Crystal & Space group & Case & Theory & Result \\
\hline
Ca2BN & C2/m & temperature: 300 & Boltzmann equation in PET-MAD, on a structure that the potential relaxed and DFT didn't & mean width of the phonons, as a share of their frequency, at 300 K by the Boltzmann equation in a learned potential 1.51 %; share of the lattice thermal conductivity that is tunnelling between modes at 300 K by the Boltzmann equation in a learned potential 1.88 %; share of the heat-carrying phonons' scattering that is by four-phonon collisions at 300 K by the Boltzmann equation in a learned potential 7.9 %; free path beyond which half of the heat is carried at 300 K by the Boltzmann equation in a learned potential 30.1 nm \\
AgPS & #62 & temperature: 300 & Boltzmann equation in PET-MAD, on a structure that the potential relaxed and DFT didn't & mean width of the phonons, as a share of their frequency, at 300 K by the Boltzmann equation in a learned potential 9.57 % \\
NaGd2Se3 & C2/m & temperature: 300 & Boltzmann equation in PET-OMat, on a structure that the potential relaxed and DFT didn't & mean width of the phonons, as a share of their frequency, at 300 K by the Boltzmann equation in a learned potential 1.48 %; share of the heat-carrying phonons' scattering that is by four-phonon collisions at 300 K by the Boltzmann equation in a learned potential 8.1 %; free path beyond which half of the heat is carried at 300 K by the Boltzmann equation in a learned potential 70.0 nm \\
In$_{3}$AgAs$_{2}$Te$_{2}$ & #115 & temperature: 300 & Boltzmann equation in PET-MAD, on a structure that the potential relaxed and DFT didn't & mean width of the phonons, as a share of their frequency, at 300 K by the Boltzmann equation in a learned potential 3.17 %; share of the lattice thermal conductivity that is tunnelling between modes at 300 K by the Boltzmann equation in a learned potential 2.96 %; share of the heat-carrying phonons' scattering that is by four-phonon collisions at 300 K by the Boltzmann equation in a learned potential 17.8 %; free path beyond which half of the heat is carried at 300 K by the Boltzmann equation in a learned potential 38.4 nm \\